crystal & space group & functional & result \\
\hline
Ag$_2$HgSnSe$_2$S$_2$ & C2, #5 & r2SCAN+rVV10 & mean vibrational wavenumber of the Ag sublattice 70 cm^-1; mean vibrational wavenumber of the Hg sublattice 55 cm^-1; mean vibrational wavenumber of the Sn sublattice 139 cm^-1; mean vibrational wavenumber of the Se sublattice 143 cm^-1; mean vibrational wavenumber of the S sublattice 243 cm^-1 \\
rock-salt LaAs & Fm-3m & r2SCAN+rVV10 & average phonon wavenumber 124 cm^-1; T$_D$ derived from the average phonon frequency 238 K; largest phonon band gap 0 cm^-1; E$_{ZPE}$ 23.1 meV atom⁻¹; specific heat c$_v$ at 298 K 0.226 J/g·K \\
hexagonal perovskite Ba$_3$NiIr$_2$O$_9$ & - & r2SCAN+U & average phonon wavenumber 283 cm^-1; T$_D$ derived from the average phonon frequency 542 K; largest phonon band gap 82 cm^-1; E$_{ZPE}$ 52.6 meV atom⁻¹; specific heat c$_v$ at 298 K 0.311 J/g·K \\
Cs$_2$Li$_2$SiO$_4$ & P$\bar{1}$, #2 & r2SCAN meta-GGA & mean vibrational wavenumber of the Cs sublattice 72 cm^-1; mean vibrational wavenumber of the Li sublattice 429 cm^-1; mean vibrational wavenumber of the Si sublattice 566 cm^-1; mean vibrational wavenumber of the O sublattice 425 cm^-1 \\
ZrGeF$_6$ & P2/c, #13 & r2SCAN+rVV10 & mean vibrational wavenumber of the Zr sublattice 244 cm^-1; mean vibrational wavenumber of the Ge sublattice 162 cm^-1; mean vibrational wavenumber of the F sublattice 295 cm^-1 \\
BaCa2V2O8 & R-3 & r2SCAN meta-GGA & mean vibrational wavenumber of the Ba sublattice 100 cm^-1; mean vibrational wavenumber of the Ca sublattice 195 cm^-1; mean vibrational wavenumber of the V sublattice 421 cm^-1; mean vibrational wavenumber of the O sublattice 422 cm^-1 \\
CuNiF6 & R-3 & r2SCAN+U & mean vibrational wavenumber of the Cu sublattice 282 cm^-1; mean vibrational wavenumber of the Ni sublattice 286 cm^-1; mean vibrational wavenumber of the F sublattice 316 cm^-1 \\
PbO$_2$ & Pnma, #62 & r2SCAN meta-GGA & mean vibrational wavenumber of the Pb sublattice 125 cm^-1; mean vibrational wavenumber of the O sublattice 389 cm^-1 \\
RaAc$_2$PtO$_5$ & P4/mbm, #127 & r2SCAN meta-GGA & mean vibrational wavenumber of the Ra sublattice 63 cm^-1; mean vibrational wavenumber of the Pt sublattice 148 cm^-1; mean vibrational wavenumber of the Ac sublattice 109 cm^-1; mean vibrational wavenumber of the O sublattice 349 cm^-1 \\
AuBr & P42/ncm & r2SCAN+rVV10 & mean vibrational wavenumber of the Au sublattice 77 cm^-1; mean vibrational wavenumber of the Br sublattice 122 cm^-1 \\
BaSrMn$_2$O$_5$ & P4/mmm, #123 & r2SCAN+U & mean vibrational wavenumber of the Ba sublattice 113 cm^-1; mean vibrational wavenumber of the Sr sublattice 159 cm^-1; mean vibrational wavenumber of the Mn sublattice 277 cm^-1; mean vibrational wavenumber of the O sublattice 380 cm^-1 \\
CsNaTiO3 & Cmcm & r2SCAN meta-GGA & mean vibrational wavenumber of the Cs sublattice 78 cm^-1; mean vibrational wavenumber of the Na sublattice 194 cm^-1; mean vibrational wavenumber of the Ti sublattice 346 cm^-1; mean vibrational wavenumber of the O sublattice 397 cm^-1 \\
BaEu2PtO5 & P-4b2 & r2SCAN meta-GGA & average phonon wavenumber 251 cm^-1; T$_D$ derived from the average phonon frequency 481 K; largest phonon band gap 207 cm^-1; E$_{ZPE}$ 46.7 meV atom⁻¹; specific heat c$_v$ at 298 K 0.269 J/g·K \\
Ag$_3$GeP$_7$ & P2$_1$/m, #11 & r2SCAN meta-GGA & mean vibrational wavenumber of the Ag sublattice 95 cm^-1; mean vibrational wavenumber of the Ge sublattice 154 cm^-1; mean vibrational wavenumber of the P sublattice 309 cm^-1 \\
BaCoN$_3$ & C2/m, #12 & r2SCAN meta-GGA & mean vibrational wavenumber of the Ba sublattice 91 cm^-1; mean vibrational wavenumber of the Co sublattice 266 cm^-1; mean vibrational wavenumber of the N sublattice 544 cm^-1 \\
Zr$_9$Co$_7$In$_{14}$ & Fm$\bar{3}$m, #225 & r2SCAN meta-GGA & mean vibrational wavenumber of the Zr sublattice 156 cm^-1; mean vibrational wavenumber of the Co sublattice 181 cm^-1; mean vibrational wavenumber of the In sublattice 112 cm^-1 \\